Simulation summary

BeCdSn2P4 (space group I-4) / TASK / calculated difference between the minimum direct gap and the fundamental gap with the TASK functional: 0.12 eV
SrZnO2 (space group Pnma) / TASK / calculated difference between the minimum direct gap and the fundamental gap with the TASK functional: 0.00 eV
Ga₅La₃GeO₁₄ (space group P3, trigonal) / TASK / calculated difference between the minimum direct gap and the fundamental gap with the TASK functional: 0.09 eV
Mg₃CaGeN₄ (space group Cm, monoclinic) / TASK / calculated difference between the minimum direct gap and the fundamental gap with the TASK functional: 0.01 eV
CaLi₂SiS₄ (space group I4̄2m, tetragonal) / TASK / calculated difference between the minimum direct gap and the fundamental gap with the TASK functional: 0.00 eV
Ga₄CdBaO₈ (space group Imm2, orthorhombic) / TASK / calculated difference between the minimum direct gap and the fundamental gap with the TASK functional: 0.04 eV
ordered Y₂Se₀.₅S₂.₅ (space group C2/m, monoclinic) / TASK / calculated difference between the minimum direct gap and the fundamental gap with the TASK functional: 0.00 eV
wurtz-kesterite ZnLi₂GeSe₄ / TASK / calculated difference between the minimum direct gap and the fundamental gap with the TASK functional: 0.15 eV
ordered Mg₀.₂₅Cd₀.₂₅Zn₀.₅S (space group I4̄, tetragonal) / TASK / calculated difference between the minimum direct gap and the fundamental gap with the TASK functional: 0.00 eV
Cu2Ga2SeS3 (space group C2) / TASK / calculated difference between the minimum direct gap and the fundamental gap with the TASK functional: 0.00 eV
ordered Mg₀.₈Zn₀.₂Se (space group I4̄, tetragonal) / TASK / calculated difference between the minimum direct gap and the fundamental gap with the TASK functional: 0.00 eV
SrSnTeO6 (space group P312) / TASK / calculated difference between the minimum direct gap and the fundamental gap with the TASK functional: 0.16 eV
MgCaSrP₂ (space group Cmc2₁, orthorhombic) / TASK / calculated difference between the minimum direct gap and the fundamental gap with the TASK functional: 0.22 eV
brownmillerite Sr2In2O5 (space group Ima2) / TASK / calculated difference between the minimum direct gap and the fundamental gap with the TASK functional: 0.00 eV
chalcopyrite AlAgSe₂ / TASK / calculated difference between the minimum direct gap and the fundamental gap with the TASK functional: 0.00 eV
ZrSe3 (space group P21/m) / TASK / calculated difference between the minimum direct gap and the fundamental gap with the TASK functional: 0.29 eV
stannite-type ZnCu₂SiS₄ / TASK / calculated difference between the minimum direct gap and the fundamental gap with the TASK functional: 0.00 eV
pyrite-type GeN2 (space group Pa-3) / TASK / calculated difference between the minimum direct gap and the fundamental gap with the TASK functional: 0.47 eV
Al₂Sr₃O₆ (space group R3̄m, rhombohedral) / TASK / calculated difference between the minimum direct gap and the fundamental gap with the TASK functional: 0.02 eV
MgCdSn2P4 (space group I-4) / TASK / calculated difference between the minimum direct gap and the fundamental gap with the TASK functional: 0.00 eV
MgGeP₂ (space group I4̄2d, tetragonal) / TASK / calculated difference between the minimum direct gap and the fundamental gap with the TASK functional: 0.15 eV
InMg₂AsN₄ (space group Pmn2₁, orthorhombic) / TASK / calculated difference between the minimum direct gap and the fundamental gap with the TASK functional: 0.02 eV
Al₂HgS₄ (space group Fd3̄m, cubic) / TASK / calculated difference between the minimum direct gap and the fundamental gap with the TASK functional: 0.00 eV
pyrite-type CdS2 (space group Pa-3) / TASK / calculated difference between the minimum direct gap and the fundamental gap with the TASK functional: 0.29 eV